r2SCAN run on ScHf4Se8 (space group R-3m) finished: bulk modulus = 59 GPa
r2SCAN run on Sc5CSe5 (space group No. 12) finished: states at the Fermi level = 0.26 per eV per atom
r2SCAN+rVV10 shifted to the HSE06 gap run on CuAu3Te2 (space group No. 166) finished: refractive index at 589 nm (across c) = 3.86, refractive index at 589 nm (along c) = 4.09
r2SCAN+rVV10 run on AgS2Cl (space group C2/m) finished: nearest neighbours (S–S) = 1.91 Å, nearest neighbours (Ag–Cl) = 2.47 Å, nearest neighbours (Ag–S) = 2.64 Å